{"compound": "Na3Li2TlI6", "space_group": "C2/m, no. 12", "method": "r2SCAN+rVV10", "average atomic basin volume of sodium from Bader analysis [Å^3]": 10.3, "average atomic basin volume of lithium from Bader analysis [Å^3]": 4.6, "average atomic basin volume of thallium from Bader analysis [Å^3]": 30.5, "average atomic basin volume of iodine from Bader analysis [Å^3]": 53.7}
{"compound": "C10H40Mn2N10S6Sn2", "space_group": "P-1", "method": "r2SCAN+rVV10", "average atomic basin volume of nitrogen from Bader analysis [Å^3]": 13.4, "average atomic basin volume of hydrogen from Bader analysis [Å^3]": 5.3, "average atomic basin volume of manganese from Bader analysis [Å^3]": 11.1, "average atomic basin volume of tin from Bader analysis [Å^3]": 18.1, "average atomic basin volume of carbon from Bader analysis [Å^3]": 7.8, "average atomic basin volume of sulfur from Bader analysis [Å^3]": 34.9}